First-principles data

Calculations on randomly placed I atoms on Cu sites in Cu (space group Fm-3m) (5.8 per 100 lattice sites) with PBEsol (remark: the lattice partly rebuilt itself on relaxing; a cell changed shape, which a film might not allow; not fully relaxed) yield a typical I–I NN distance of 3.42 Å, a typical nearest-neighbor distance from I to Cu of 2.58 Å and a typical Cu–Cu NN distance of 2.45 Å.